DFT results

Task: estimate the BEEF-vdW result for the Cu$_\text{i}^{0}$ defect in Ba$_{2}$CuAuO$_{4}$ (P4/mmm, #123) (supercell size: 32 atoms, reference: pure elements) (remark: doubtful: it includes the strain energy of another functional's geometry).
Answer: formation enthalpy 0.47 eV

Q: What does vdW-DF2 give for a (101) slab of Sr$_{3}$Ga$_{2}$O$_{6}$ (I4/mmm, #139) (t$_{film}$ = 11.3 Å)?
A: The CBM depth below vacuum is 3.60 eV.

Q: What does MS-PBEl give for the Ga$_\text{In}^{0}$ defect (site 1 of 2) in ordered In$_{0.8}$Ga$_{0.2}$Te$_{0.6}$Se$_{0.4}$ (C2/m, #12) (30-atom simulation cell)?
A: The density of states within about 0.4 eV of the Fermi energy is 0.423 states/eV per atom.

Task: estimate the DFT (PBEsol) result for the Va$_\text{Nb}^{0}$ defect (site 1 of 3) in NbVC (P3m1, #156) (36-atom simulation cell).
Answer: density of states within about 0.4 eV of the Fermi energy 0.666 states/eV per atom

Q: What does r2SCAN+SOC give for a (110) slab of Nb$_{4}$VIr$_{5}$ (P4/mmm, #123) (t$_{film}$ = 8.0 Å)?
A: The surface energy σ is 2.99 J/m2.

Q: What does HSE06 hybrid DFT give for Ba3HfTi2O9 (P-3m1)?
A: The calculated max. energy gap near E$_{F}$ is 3.705 eV and the calculated HOMO-LUMO energy gap ΔE$_{HL}$ is 3.705 eV.

Q: What does DFT (PBEsol) give for Rb$_{2}$SrSnTe$_{4}$ (I$\bar{4}$2m, #121)?
A: The VRH shear modulus G is 5.01 GPa, the polycrystalline Young's modulus (Hill) is 13.63 GPa, the stiffness matrix element C11 is 29.52 GPa, the stiffness matrix element C12 is 5.14 GPa and the stiffness matrix element C13 is 9.59 GPa.

Q: What does TASK give for a (11$\bar{2}$0) slab of InAl$_{2}$NAs$_{2}$ (P3m1, #156) (t$_{film}$ = 7.7 Å)?
A: The CBM depth below vacuum is 3.75 eV.

Task: estimate the r2SCAN meta-GGA result for a neutral Ta-on-Hf antisite in HfTa2C2 (Immm) (35-atom cell).
Answer: average outward relaxation of the first-neighbor shell around the defect -0.038 angstrom and largest atomic shift in the host crystal 0.045 angstrom

Task: estimate the DFT-LDA result for PdPtGe$_{2}$S$_{8}$ (C2/m, #12) (remark: doubtful: it relaxed to a cell whose proportions differ from the given one's by over 8%).
Answer: density of states within about 0.4 eV of the Fermi energy 0.141 states/eV per atom

Q: What does r2SCAN-L give for Pt7AlGe2 (I4/mmm)?
A: The density of states within about 0.4 eV of the Fermi energy is 0.415 states/eV per atom.

Q: What does HSE06 hybrid DFT give for Sr$_{2}$YScAu$_{4}$Zn$_{4}$ (C2/m, #12)?
A: The density of states within about 0.4 eV of the Fermi energy is 0.581 states/eV per atom and the energy relative to the composition-weighted average of SrYAu$_{2}$Zn$_{2}$ and SrScAu$_{2}$Zn$_{2}$ in their P$\bar{3}$m1 forms is 5.952 meV/atom.